crystal  symmetry  case  functional  remark  result
amorphous InGaZnO4 of low density (5.24 g/cm³)  -  O atom (bonded to 2 In, 1 Ga and 1 Zn; 3.60 Å from the defect) at an O vacancy holding one H (charge +1; as H on metal; the missing O was bonded to 2 In and 2 Zn; nearest metals In at 2.2 Å, Zn at 2.3 Å, Zn at 3.2 Å, In at 3.3 Å and Ga at 3.5 Å)  LAK on r2SCAN geometries  such values missed their lab check; a learned potential made the glass; includes a lasting rearrangement of the glass; the sign means little, as η is near 1  oxygen-17 quadrupolar coupling C_Q -1.42 MHz
vitreous GeS$_{2}$  -  reaction Ge-S + HF → Ge-F + H-S of one molecule with one Ge-S bond, for cleavage of one 2.25 Å bond selected for a low transition-state energy, where the attacked Ge has 4 S neighbors and the departing S has 2 Ge neighbors, with an Ge–S–Ge angle of 104°  r2SCAN on r2SCAN+rVV10 geometries  barely checked against measurements; a learned potential made the glass; other bonds change too; probably about 0.2 eV too low, to judge by coupled cluster on molecules; the highest of 2 saddles; a higher saddle may lie on the way  E$_{TS}$ − E(lowest state of the molecule beside the bond) 0.18 eV
O$_{2}$ adsorbed on the Co/Si-terminated CoSi(100) surface  -  -  r2SCAN+rVV10//rev-vdW-DF2  the same calculation in rev-vdW-DF2 missed its lab check on binding energies; some starts fell apart, so it may be short-lived; the slab's lower magnetic state isn't used  harmonic free energy of adsorption at 10 Pa and 200 °C -1.06 eV; harmonic free energy of adsorption at 10 Pa and 300 °C -0.82 eV; harmonic free energy of adsorption at 10 Pa and 400 °C -0.57 eV
aqueous cleavage of the Sn-O bond of Sn(OH)3-OIn(OH)2(H2O) (a cluster model of an oxide of In, Ga, Zn or Sn, such as IGZO or ITO) by HF2⁻  -  extra explicit waters: 3, etchant: 1 M, path: new group binds to the metal first  ωB97M-V/C-PCM//B3LYP-D4  this method missed its lab check; the change with temperature is unreliable; the metal has fewer neighbors than in many solids, so may react far more easily than its film; the metal may hold too few waters; ωB97M-V's barriers on metals are below measured ones; forms with a further bridge, which can be much lower, were left out  log₁₀(k$_{TST}$/s⁻¹) per bond (80 °C, [etchant] = 1 M) 5.3
bixbyite diindium trioxide  -  interstitial N, charge state +1, total spin 1, approximate point group C1  PBEsol on HSE06 geometries  -  spin population summed over all In atoms 0.09 electrons; spin population summed over all N atoms 1.02 electrons; spin population summed over all O atoms 0.89 electrons
reaction 1.321 TaSi2(s) + TaCl5(g) → 0.4643 Ta5Si3(s) + 5/4 SiCl4(g)  -  -  rev-vdW-DF2  this method missed its lab check, putting depositions too far uphill  ΔE$_{elec}$ of reaction -0.11 eV; Δ$_{r}$G at 200 °C, p$_{i}$ = 1 bar for every gas -0.18 eV; Δ$_{r}$G at 300 °C, p$_{i}$ = 1 bar for every gas -0.19 eV; Δ$_{r}$G at 400 °C, p$_{i}$ = 1 bar for every gas -0.21 eV
initially bare Cu(111), after adsorbing 1.5 F per nm²  -  removal of one surface atom as CuF(g), 0.66 nm² cell  RPBE//r2SCAN+rVV10  not checked against measurements; an upper bound  removal energy at the easiest site found, with any ligands taken from the surface 3.02 eV
P substituting for Ir at the Σ3 (111)[1-10] symmetric tilt grain boundary in IrAl with the CsCl structure  -  solute concentration at the boundary of 1 atom/0.62 nm²  r2SCAN meta-GGA  not checked against measurements; the fracture surfaces are metastable  Rice-Wang change in work of separation per solute atom, solute left in its as-cleaved position (negative if embrittling) -2.29 eV; solute-induced change in work of separation, without solute migration to a more stable surface site -0.59 J m⁻²; free surface segregation energy E$_{seg}$ (bulk IrAl substitutional reference, solute not moved from its as-cleaved site, exothermic negative) -4.31 eV
molecular O$_{2}$ trapped interstitially in an amorphous In/Ga/Zn oxide, In:Ga:Zn = 2:1:1  -  site: beside a void, form at q = 0: triplet O$_{2}$, metal bonds: none on either O  r2SCAN meta-GGA  a learned potential made the glass; not checked against measurements, and a related check on crystals missed; one site in one model; in a larger cell the conduction band may take its electrons  (0/-2) transition level below the conduction band -0.11 eV; (-1/-2) double acceptor level below the conduction band -0.38 eV
N$_{2}$O on clean RuAl(110)  -  coverage 1.00 per nm², reacted: split into N2 (on Ru) and O (on Al and Ru), 1 N-O bond opened  vdW-DF2  the same calculation in r2SCAN+rVV10 missed its lab check; other products may be lower  reactive adsorption energy relative to the gas-phase molecule (negative = exothermic) -4.56 eV
Rh(acac)2(ads) on Rh(111)  -  acac: acetylacetonate  rev-vdW-DF2  -  net Bader charge of the adsorbate -0.64 e; work function shift on adsorption at 1 adsorbate per 1.57 nm² -1.10 eV; wavenumber of the stiffest harmonic adsorbate mode 3038 cm-1
Ti-decorated (11-21)[1-100] symmetric tilt grain boundary in hcp Ru  -  taking the place of ruthenium atoms, 1.19 solute atoms per square nanometre  r2SCAN meta-GGA  -  min. Ti-Ru interatomic distance, d$_{min}$ 2.54 Å; Bader charge of the Ti solute 1.45 e; grain boundary expansion relative to the clean boundary, measured along the boundary normal 0.00 Å
gas-phase dissociative ionization e⁻ + Ni(PMe3) → Ni⁺ + PMe3 + 2 e⁻  -  -  PBE0-D3(BJ)//ωB97X-D3(BJ)  not checked against measurements; a ground state's spin is unsure  thermodynamic energy threshold E$_{thr}$ at 0 K 8.89 eV
V_O + S near the interface of a-SiO$_{2}$ on a-InGaZnO$_{4}$ (model 2)  -  6.6 Å into the a-InGaZnO$_{4}$ from interface 1  HSE06 hybrid DFT  one site in one model; not checked against measurements  energy released on binding a free S atom, with the defect in charge state +1 both before and after 3.94 eV; energy released on binding a free S atom, with the defect in charge state 0 both before and after 5.18 eV; energy required to remove the S atom to a free atom, with the Fermi level at the CBM of amorphous InGaZnO$_{4}$ 5.18 eV
clean (110) surface of tungsten  -  trimethoxy(phenyl)silane adsorbed, in-plane cell area 1.13 nm²  transition-state theory on optB88-vdW//r2SCAN+rVV10  not checked against measurements; crowded by its periodic images  Arrhenius activation energy of molecular desorption at 250 °C 3.80 eV; 150 °C rate constant for desorption as the intact molecule, as log10(k/s⁻¹) -23.4; 250 °C rate constant for desorption as the intact molecule, as log10(k/s⁻¹) -14.7; 350 °C rate constant for desorption as the intact molecule, as log10(k/s⁻¹) -8.9; 450 °C rate constant for desorption as the intact molecule, as log10(k/s⁻¹) -4.7
subsurface interstitial P under the Ni-terminated δ-Ni2Si(100) surface  -  axes b < a < c, 1.9 P atoms/nm², most stable site up to 2.15 Å deep  BEEF-vdW on rescaled rev-vdW-DF2 geometries  the same calculation in rev-vdW-DF2 missed its lab check on pure metals; the clean slab may be magnetic; a host atom moved far off its site  E$_{abs}$(P) vs. PH$_{3}$(g) − 3/2 H$_{2}$(g) (exothermic if < 0) -0.25 eV
zirconium(III) nitride (ZrN)  Fm-3m  C bound to the N vacancy, C in 6-fold Zr coordination  r2SCAN meta-GGA  -  C Bader charge -2.18 e; Bader atomic volume of carbon 13.6 Å^3
the gas-phase dissociative electron attachment e⁻ + SeH(OtBu) → Se(OtBu)⁻ + H  -  -  r2SCAN-D4//ωB97X-D3(BJ)  not checked against measurements  thermodynamic energy threshold E$_{thr}$ at 0 K 1.15 eV
zinc blende GaN with Gd on 8.33% of the cation sites  -  stress-free, one quasi-random Ga44Gd4N48 cell  HSE06 on r2SCAN+rVV10 geometries  not checked against measurements; 4f levels left out  valence band offset relative to the wurtzite phase (anion-aligned) -0.01 eV; conduction band minimum relative to that of the wurtzite phase, anion-aligned -0.14 eV
N3≡Ga• dangling bond near the Si$_{3}$N$_{4}$/Al$_{0.25}$Ga$_{0.75}$N polar-face interfaces  -  0.6 Å into the Al0.25Ga0.75N from interface 1, the metal face, (0001), of Al0.25Ga0.75N against Si3N4, total charge 0, reaction: Ga-H + H′2 → Ga-H′ + HH′  r2SCAN + transition-state theory with a kT/h prefactor  one path at one site in one model; the bonds that change differ from those named; not checked against measurements  log10 of the ZPE-corrected forward rate constant in s⁻¹ at 125 °C 0.7; log10 of the ZPE-corrected forward rate constant in s⁻¹ at 400 °C 5.9; log10 k$_{r}$ (s⁻¹, ZPE-corrected, T = 125 °C) 0.7; log10 k$_{r}$ (s⁻¹, ZPE-corrected, T = 400 °C) 5.9
surface decomposition of SiI$_{3}$N(CH$_{3}$)$_{2}$* to SiI$_{2}$N(CH$_{3}$)$_{2}$* + I* on the Si termination of tetragonal-phase MoSi$_{2}$(112)  -  -  RPBE//rev-vdW-DF2  -  TS energy vs. gas-phase reactant 0.77 eV
Zn/Mo co-substituted wurtzite GaN with cation-site fractions of 6.25% Zn and 2.08% Mo  -  σ = 0, Ga$_{44}$Zn$_{3}$MoN$_{48}$ SQS (one configuration), homogeneous P reversal, wurtzite → h-BN-like → inverted wurtzite  DFT-LDA  not checked against measurements  polarisation switching barrier 423.3 meV per formula unit; relative energy of the reversed state (initial state = 0, dopants not redistributed) -3.5 meV per formula unit; switched charge density along c divided by two (P$_{s}$) 135.7 μC/cm2
amorphous In-Ga-Zn oxide (In:Ga:Zn = 2:2:1)  -  O atom (bonded to 2 Ga and 1 Zn; 3.72 Å from the defect) at interstitial H (charge +1; as a hydroxyl; nearest metals Zn at 2.5 Å, Zn at 2.6 Å, Ga at 2.7 Å, In at 2.7 Å and In at 2.9 Å)  LAK on r2SCAN geometries  such values missed their lab check; a learned potential made the glass  oxygen-17 quadrupolar coupling C_Q 3.49 MHz
silicon-rich hydrogenated amorphous silicon nitride (SiN:H) with 13% H (modelled as Si52N56H16)  -  reaction Si-H + HF → Si-F + H2 of one molecule with one Si-H bond, lowest found in a search over such bonds  PBE0-D3(BJ) on r2SCAN+rVV10 geometries  barely checked against measurements; the glass is a bond-switching model; probably about 0.2 eV too low, to judge by coupled cluster on molecules  reaction barrier measured from the free molecule and the empty glass 0.66 eV